Calculated properties

Crystal  Space group  Case  Theory  Remark  Result
Li2TaNbO6  R3  W_Nb defect, 1/4 substitution  DFT (LDA)  doubtful  total spin moment per cell 0.305 Bohr magnetons; highest spin moment of any atom 0.132 Bohr magnetons
Mg2Cd2STe3  Pmm2  In substituting for Cd (next to 4 Te), 1 in 8  r2SCAN+D3(BJ)  doubtful  total spin moment per cell 0.499 Bohr magnetons; highest spin moment of any atom 0.123 Bohr magnetons
Mg2SnSiN4  I-4  neutral Mg-on-Si antisite, 40-atom cell  DFT-r2SCAN  -  total spin moment per cell 2 Bohr magnetons; highest spin moment of any atom 0.248 Bohr magnetons
ordered Zr0.25Ti0.75O2  C222  neutral H_i defect, 36 atoms/cell  DFT-PBE  doubtful  total spin moment per cell 0.333 Bohr magnetons; highest spin moment of any atom 0.046 Bohr magnetons
In2AlGaSSe3  P3m1  Fe_Al defect, 1/4 substitution  vdW-DF  -  total spin moment per cell 3 Bohr magnetons; highest spin moment of any atom 2.983 Bohr magnetons
calcite-type ScBO3  R-3c  N substituting for O, 16.7% N  LAK  -  total spin moment per cell 1 Bohr magnetons; highest spin moment of any atom 0.587 Bohr magnetons
CsICl2  R-3m  neutral V_Cl defect, 32 atoms/cell  PBE+D4  -  total spin moment per cell 0.999 Bohr magnetons; highest spin moment of any atom 0.375 Bohr magnetons
2H-SiC  P63mc  Ga_Si defect, 5.56% Ga-doped  PBEsol0  doubtful  total spin moment per cell 0.250 Bohr magnetons; highest spin moment of any atom 0.022 Bohr magnetons
WCrS2Se2  P3m1  N_S defect (next to 3 Cr), 1/8 substitution  rev-vdW-DF2  doubtful  total spin moment per cell 0.124 Bohr magnetons; highest spin moment of any atom 0.133 Bohr magnetons
filled skutterudite LaFe4Sb12  -  Co_Fe defect, 12.5% Co-doped  DFT-PBEsol  -  total spin moment per cell 0.306 Bohr magnetons; highest spin moment of any atom 0.092 Bohr magnetons
MoO3-II  -  vanadium substitutional on molybdenum, 1/8 substitution  LDA+U  doubtful  total spin moment per cell 0.279 Bohr magnetons; highest spin moment of any atom 0.091 Bohr magnetons
YH3O3  P63  Ca_Y defect, 1/4 substitution  DFT-PBE  doubtful: the moment doesn't fit the electron count, so bands are partly filled on this k-mesh  total spin moment per cell 0.534 Bohr magnetons; highest spin moment of any atom 0.049 Bohr magnetons
γ-LiBO2  -  Zn dopant on a B site, 12.5% Zn-doped  DFT (LDA)  -  total spin moment per cell 0.994 Bohr magnetons; highest spin moment of any atom 0.119 Bohr magnetons
LaYTa2O8  C2  neutral Cu_i defect, 24 atoms/cell  RPBE  -  total spin moment per cell 1 Bohr magnetons; highest spin moment of any atom 0.170 Bohr magnetons
ScBiO3  R3c  Sn_Sc defect, 1/6 substitution  DFT-PBE  -  total spin moment per cell 1 Bohr magnetons; highest spin moment of any atom 0.273 Bohr magnetons
ZnSb2O4  P42/mbc  neutral Li_i defect, 28 atoms/cell  r2SCAN+D4  doubtful  total spin moment per cell 0.492 Bohr magnetons; highest spin moment of any atom 0.018 Bohr magnetons
BiPO5  Cc  Ge_Bi defect, 1/6 substitution  DFT-PBE  -  total spin moment per cell 1 Bohr magnetons; highest spin moment of any atom 0.094 Bohr magnetons
HgSO4  -  Au_Hg defect in a sheet, 1/4 substitution  DFT-PBE  -  total spin moment per cell 1 Bohr magnetons; highest spin moment of any atom 0.457 Bohr magnetons
PbFe2SnO6  R3  Bi_Pb defect, 1/4 substitution  DFT-PBEsol  doubtful: the moment doesn't fit the electron count, so bands are partly filled on this k-mesh  total spin moment per cell 0.509 Bohr magnetons; highest spin moment of any atom 3.676 Bohr magnetons
BN  -  neutral V_B defect in a sheet, +1.6% in-plane biaxial strain, 32-atom supercell  DFT-PBEsol  -  total spin moment per cell 3 Bohr magnetons; highest spin moment of any atom 0.405 Bohr magnetons
Al2Se2ClBr  Pmm2  Te substituting for Br, under -1.2% of biaxial strain in the (001) plane (on the ordered crystal's own axes), 1 in 4  PBE+D3(BJ)  doubtful: the moment doesn't fit the electron count, so bands are partly filled on this k-mesh  total spin moment per cell 0.778 Bohr magnetons; highest spin moment of any atom 0.241 Bohr magnetons
CaPbMo2O8  I-4  neutral Cu_i defect, 24 atoms/cell  DFT-r2SCAN  -  total spin moment per cell 1 Bohr magnetons
SbVS4  P-6m2  Hg_Sb defect, 1/4 substitution  PBE+D3(BJ)  doubtful  total spin moment per cell 2.411 Bohr magnetons
SiO2  Ima2  neutral V_Si defect, 36 atoms/cell  r2SCAN+D3(BJ)-ATM  -  total spin moment per cell 4 Bohr magnetons; highest spin moment of any atom 0.766 Bohr magnetons
GaAl2N3  P3m1  Zn_Al defect (site 3 of 4), 1/16 substitution  DFT-PBE  doubtful: the moment doesn't fit the electron count, so bands are partly filled on this k-mesh  total spin moment per cell 0.727 Bohr magnetons; highest spin moment of any atom 0.202 Bohr magnetons
TiSiC2  Cm  P substituting for C (site 3 of 10), 1 in 20  r2SCAN+D3(BJ)  -  total spin moment per cell 1 Bohr magnetons; highest spin moment of any atom 0.111 Bohr magnetons
Sc2Ge2S5  P-3m1  Cl_S defect (next to 3 Ge and 3 Sc), 1/20 substitution  rev-vdW-DF2  doubtful: the moment doesn't fit the electron count, so bands are partly filled on this k-mesh  total spin moment per cell 0.556 Bohr magnetons; highest spin moment of any atom 0.037 Bohr magnetons
alpha-Ge3N4  -  S_N defect (site 3 of 4), 1/16 substitution  DFT (LDA)  -  total spin moment per cell 0.967 Bohr magnetons; highest spin moment of any atom 0.472 Bohr magnetons
MoVS2Te2  P3m1  neutral vanadium-on-molybdenum antisite defect, 24 atoms/cell  DFT-HSE06  -  total spin moment per cell 4.721 Bohr magnetons; highest spin moment of any atom 1.049 Bohr magnetons
ordered Sn0.5Ge0.5O2  P2/c  neutral V_Sn defect, 24 atoms/cell  DFT-r2SCAN  -  total spin moment per cell 4 Bohr magnetons
Cd3Se2Te  P3m1  Sb_Se defect (site 1 of 4), 25% Sb-doped  PBE+D3(BJ)  doubtful  total spin moment per cell 0.168 Bohr magnetons; highest spin moment of any atom 0.135 Bohr magnetons
SnSi3O8  Cmmm  neutral Si vacancy (site 1 of 2), 24-atom cell  rSCAN  -  total spin moment per cell 4 Bohr magnetons; highest spin moment of any atom 0.543 Bohr magnetons